Calculated properties

- VW5Mo6 (Immm), (001) surface, 19.9 Å film: hybrid DFT (HSE06) (remark: doubtful: it includes the strain energy of another functional's geometry) surface energy per unit area 3.51 J/m²
- intermetallic BaSrPdAg(110) slab (F4̄3m), 13.5 Å thick film: hybrid DFT (HSE06) (remark: doubtful: it includes the strain energy of another functional's geometry) surface energy per unit area 0.42 J/m²
- intermetallic FeCo₄(101) slab (I4/m), 7.6 Å thick film: DFT (PBEsol) surface energy per unit area 2.97 J/m²
- Cs2RbAsF6 (Fm-3m), (110) surface, 10.0 Å film: DFT (PBEsol) surface energy per unit area 0.26 J/m²
- Bi₂Ge₂O₇(110) slab (C2/m), 5.7 Å thick film: MACE-MPA-0 (machine-learned potential) surface energy per unit area 0.62 J/m²
- ordered Sc₀.₂In₀.₈N(100) slab (I4/m), 14.6 Å thick film: SCAN+rVV10 (remark: doubtful: it includes the strain energy of another functional's geometry) surface energy per unit area 1.49 J/m²
- inverse Heusler Fe₂CoAl(110) slab, 8.0 Å thick film: optB88-vdW (remark: doubtful: it includes the strain energy of another functional's geometry) surface energy per unit area 2.48 J/m²
- Zr2NbCN2 (I4/mmm), (001) surface, 13.7 Å film: DFT (PBEsol) surface energy per unit area 1.23 J/m²
- B11 TiAu(100) slab, 5.0 Å thick film: DFT (r2SCAN) surface energy per unit area 2.04 J/m²
- zirconium iron aluminum silicide Zr₃FeAl₃Si₂ (P6̄2m), (101̄0) face, 22.8 Å thick film: HISS (remark: doubtful: it includes the strain energy of another functional's geometry) surface energy per unit area 1.62 J/m²
- intermetallic FeCo₅Pd₂(112̄0) slab (P3m1), 3.8 Å thick film: HSE12 (remark: doubtful: it includes the strain energy of another functional's geometry) surface energy per unit area 1.59 J/m²
- lanthanum yttrium nickel germanide LaYNi₂Ge₄ (Amm2), (110) face, 5.9 Å thick film: r2SCAN+rVV10 (remark: doubtful: it includes the strain energy of another functional's geometry) surface energy per unit area 1.40 J/m²
- Ga-III (I4/mmm), (100) surface, 11.2 Å film: DFT (LDA) surface energy per unit area 0.70 J/m² [experiment: Ga (Cmce): mean surface energy 0.77 J/m² (293 K)]
- zirconium niobium carbide Zr₅NbC₅ (C2/m), (100) face, 9.8 Å thick film: r2SCAN+SOC (remark: doubtful: it includes the strain energy of another functional's geometry) surface energy per unit area 3.61 J/m²
- intermetallic Zr₂TiIr₂In₃(010) slab (Amm2), 6.4 Å thick film: MACE-MPA-0 (machine-learned potential) surface energy per unit area 1.65 J/m²
- BaPt2InSn (P21/m), (010) surface, 4.7 Å film: SevenNet-0 (machine-learned potential) surface energy per unit area 0.47 J/m²
- intermetallic MgZn₂(001) slab (C2/c), 7.2 Å thick film: DFT (r2SCAN) surface energy per unit area 0.53 J/m²
- calcium arsenide CaAs₂ (P2₁/m), (010) face, 5.7 Å thick film: BLYP+D3(BJ) (remark: doubtful: it includes the strain energy of another functional's geometry) surface energy per unit area 1.24 J/m²
- intermetallic NiPt(001) slab (I4₁/amd), 5.7 Å thick film: DFT (r2SCAN) (remark: doubtful) surface energy per unit area 2.23 J/m²
- zirconium chromium boride ZrCrB (P4/nmm), (001) face, 6.7 Å thick film: hybrid DFT (HSE06) (remark: doubtful: it includes the strain energy of another functional's geometry) surface energy per unit area 1.85 J/m²
- AgSO₄(100) slab (I4̄), 11.7 Å thick film: hybrid DFT (HSE06) (remark: doubtful: it includes the strain energy of another functional's geometry) surface energy per unit area 0.13 J/m²
- HNiOCl(010) slab (R3m), 4.9 Å thick film: PBEsol+SOC surface energy per unit area 0.52 J/m²
- ScPtNiGa (P-6m2), (11-20) surface, 6.2 Å film: DFT (r2SCAN) surface energy per unit area 1.64 J/m²
- intermetallic CoNi₄(101) slab (I4/m), 8.8 Å thick film: DFT (PBEsol) surface energy per unit area 2.92 J/m²
- ScCuOS (R-3m), (11-20) surface, 3.6 Å film: DFT (r2SCAN) surface energy per unit area 0.80 J/m²
- Ba2MgAsSb (Cmc21), (100) surface, 9.5 Å film: BLYP (remark: doubtful: it includes the strain energy of another functional's geometry) surface energy per unit area 0.60 J/m²
- intermetallic W₄Mo₅(110) slab (I4/mmm), 13.3 Å thick film: vdW-DF-C09 (remark: doubtful: it includes the strain energy of another functional's geometry) surface energy per unit area 3.60 J/m²
- intermetallic MgPd₈(100) slab (I4/mmm), 8.3 Å thick film: hybrid DFT (HSE06) (remark: doubtful: it includes the strain energy of another functional's geometry) surface energy per unit area 1.58 J/m²
- Al3B2P4As (Cm), (010) surface, 3.6 Å film: HISS+SOC (remark: doubtful: it includes the strain energy of another functional's geometry) surface energy per unit area 0.74 J/m²
- intermetallic MoPd₂(0001) slab (R3̄m), 13.5 Å thick film: MS-B86bl surface energy per unit area 1.12 J/m²
- HfCoNiIn (F-43m), (110) surface, 8.7 Å film: PET-OMat-S (machine-learned potential) surface energy per unit area 1.54 J/m²
- intermetallic TiAl₂(100) slab (Pmmn), 7.7 Å thick film: DFT (r2SCAN) surface energy per unit area 1.54 J/m²